First-principles data

PET-MAD-S 1.6 (machine-learned potential) run on YScPt4Al2 [P-6m2], neutral Al-on-Y antisite, 32-atom cell, from the pure elements finished: formation energy = 1.95 eV
HSE06 run on NaBTiO4 [I-4], (100) surface, 12.3 Å film finished: conduction band minimum below the vacuum level = 3.63 eV
PET-OMat-S+D3(BJ) (machine-learned potential) run on MgPbBr4 [P2/m], Sn substituting for Pb, 1 in 4 finished: energy of substitution = 0.35 eV
r2SCAN+D3(BJ)-ATM run on monoclinic Cd2Rb2SSe2 [C2/m] finished: E_form = -1.09 eV per atom
PBEsol run on GdCo2Si2 [I4/mmm], neutral Si vacancy, 40-atom cell finished: density of states within about 0.4 eV of the Fermi energy = 0.652 states/eV per atom, spin polarisation of the electronic states near the Fermi level = 1.97 %, net magnetic moment of the simulation cell (spin only) = 0.183 μ_B, maximum atom-resolved spin moment = 7.009 μ_B
PBEsol run on rock-salt SnSe [Fm-3m], Te-for-Se substitution, 1 in 16 finished: calculated E_gap (HOMO-LUMO) = 0.000 eV
PBEsol run on β-Er2Si2O7(110) surface, 5.3 Å film finished: maximum atom-resolved spin moment = 2.811 μ_B
r²SCAN run on tetragonal Ni8Nb(100) surface [I4/mmm], 3.7 Å film finished: density of states within about 0.2 eV of the Fermi energy = 1.030 states/eV per atom, spin polarisation of the electronic states near the Fermi level = -58.92 %, maximum atom-resolved spin moment = 0.815 μ_B
r²SCAN run on W2GaSi3 [P4mm], neutral W vacancy (next to 4 Ga and 6 Si), 24-atom cell, from the pure elements finished: formation energy = 3.05 eV
r²SCAN run on tetragonal AlPt2MgBa(100) surface [I-4m2], 4.3 Å film finished: workfunction = 2.61 eV
PET-OMat-S (machine-learned potential) run on EuFe2Si2 [I4/mmm] finished: isotropic shear modulus μ (Hill approximation) = 63.05 GPa, Hill Young's modulus E_H = 154.8 GPa, Hill-averaged Poisson ratio = 0.228, polycrystalline longitudinal sound velocity = 5.165 km/s, polycrystalline shear wave velocity = 3.066 km/s, elastic Debye temperature θ_D = 402.5 K
HSEsol run on wolframite TaInO4(001) surface [P2/c], 5.2 Å film finished: calculated minimum direct band gap = 4.405 eV
BEEF-vdW run on cubic GaPtZrLi(110) surface [F-43m], 4.4 Å film (remark: doubtful: it includes the strain energy of another functional's geometry) finished: surface energy = 1.55 J/m2
r2SCAN+rVV10 run on KGaCr2O8 [C2/m], neutral K interstitial, 36-atom cell (remark: doubtful: differences from other cells or methods may come from unequal k-meshes, smearings or other settings) finished: maximum atom-resolved spin moment = 0.301 μ_B
PBEsol run on A15 PtNb3 [Pm-3n], Ge-for-Nb substitution, 1 in 24 finished: energy of substitution = -0.08 eV
r²SCAN run on MoPt2-type Pt2W, Pb-for-W substitution, 1 in 9 finished: energy of substitution = 2.13 eV
r2SCAN+SOC run on NiCuSn4 [P4/mmm], Al substituting for Sn, 1 in 16 finished: density of states within about 0.4 eV of the Fermi energy = 0.361 states/eV per atom
PBEsol run on MnNi3Ga2 [P-3m1], (10-10) surface, 3.5 Å film finished: total magnetic moment per atom = 0.73 μB/atom
HSEsol run on Nb5CrMn4 [P4/mmm], (101) surface, 11.9 Å film finished: workfunction = 3.97 eV
PET-OMat-S (machine-learned potential) run on tetragonal Al2CuNi3(101) surface [P4/mmm], 8.2 Å film finished: surface energy = 2.16 J/m2
LDA run on monoclinic Ga2InBAs4(010) surface [Cm], 5.9 Å film finished: conduction band minimum below the vacuum level = 5.06 eV
r²SCAN run on tetragonal Pd7MgAs2Te2 [I4/mmm] finished: a-axis lattice constant = 3.944 Å, unit-cell edge length c = 29.35 Å
PET-OMat-S (machine-learned potential) run on ScRhGe [Pnma], Y substituting for Sc, 1 in 8 finished: energy of substitution = 0.09 eV
r²SCAN run on Ba6Ag5Ga [C2/m], neutral Ag vacancy (site 1 of 3), 24-atom cell, from the pure elements finished: formation energy = 0.44 eV